| Crystal | System | Functional | Remark | Result |
|---|---|---|---|---|
| surface reaction Rh(MeNC(Me)NMe)(CO)2(a) → Rh(CH3NC(CH3)NCH2)(CO)2(a) + H(a) on Rh(111) with a preadsorbed C2H5 density of 5.1 nm⁻² | 1.57 nm² cell, Me-amd: N,N'-dimethylacetamidinate | harmonic transition-state theory on RPBE//rev-vdW-DF2 | a ligand is bound by another atom than usual; may be too fast, as any rise to the separated fragments isn't counted; the reactant is unbound in this method, so this means little | 200 °C forward rate constant, log10(k/s⁻¹) -1.5; 300 °C forward rate constant, log10(k/s⁻¹) 0.9; 400 °C forward rate constant, log10(k/s⁻¹) 2.7 |
| reaction N2H4* → 2 NH2* on Ru(0001) precovered with 1.9 (MeCp) per nm² | A = 1.59 nm² | harmonic transition-state theory on RPBE//rev-vdW-DF2 | - | 200 °C forward rate constant, log10(k/s⁻¹) 8.3; 300 °C forward rate constant, log10(k/s⁻¹) 9.0; 400 °C forward rate constant, log10(k/s⁻¹) 9.5; 300 °C reverse rate constant per site at unit coverages, log10(k/s⁻¹) -4.9 |
| dissociation of SiHOC(CF3)(CHC(CF3)(O))* into hfac* and SiH* on the Ir(100) surface | hfac: hexafluoroacetylacetonate | harmonic transition-state theory on r2SCAN+rVV10//rev-vdW-DF2 | the same calculation in rev-vdW-DF2 missed its lab check on barriers | 200 °C forward rate constant, log10(k/s⁻¹) 8.3; 300 °C forward rate constant, log10(k/s⁻¹) 9.1; 400 °C forward rate constant, log10(k/s⁻¹) 9.6; 300 °C reverse rate constant per site at unit coverages, log10(k/s⁻¹) 1.8 |